Computed values

LDA run on Mo2STe3 (space group No. 164), P3m1-ordered, unlike-pair fraction 14% (remark: doubtful: a label or description may not fit the structure that was computed) finished: relative energy vs. the P3m1 ordering with 22% heteroatomic pairs = 4.413 meV atom⁻¹